Computed values

Sr<sub>2</sub>Mg<sub>2</sub>P<sub>3</sub> (C2/m) / r²SCAN + SOC (remark: The undoped crystal's own electrons and holes change the coefficient by 10 μV/K or more up to 10¹⁹ per cm³ at 900 K, and the second set's often at heavier doping and lower temperature too. Those values hang on the gap, and on giving electrons and holes the same relaxation time. r2SCAN usually makes a gap too narrow. HSE06 gives these bands a gap of 1.10 eV) / intrinsic carrier concentration n<sub>i</sub> at T = 600 K 5.9e+16 cm⁻³ / intrinsic carrier concentration n<sub>i</sub> at T = 900 K 1.3e+18 cm⁻³
C<sub>6</sub>H<sub>12</sub>Cl<sub>2</sub>GeSe<sub>2</sub> (Cmc2<sub>1</sub>) / r²SCAN / n<sub>a</sub> 2.197 / refractive index for polarisation parallel to the b-axis 1.733 / n<sub>c</sub> 1.795
Ge<sub>4</sub>Se<sub>3</sub>S (P-1) / r²SCAN + SOC (remark: The undoped crystal's own electrons and holes change the coefficient by 10 μV/K or more up to 10¹⁸ per cm³ at 900 K, and the second set's often at heavier doping and lower temperature too. Those values hang on the gap, and on giving electrons and holes the same relaxation time. r2SCAN usually makes a gap too narrow. HSE06 gives these bands a gap of 1.43 eV) / thermopower S (undoped, T = 600 K) -556 uV/K / thermopower S (undoped, T = 900 K) -366 uV/K
AgNiCoF<sub>6</sub> (C2/c) / HSE / high-frequency relative permittivity 2.97 / refractive index n 1.72 / Δn 0.063 / normal-incidence reflectivity from ε<sub>∞</sub> 0.071 / electronic polarisability 11.3 Å³ per formula unit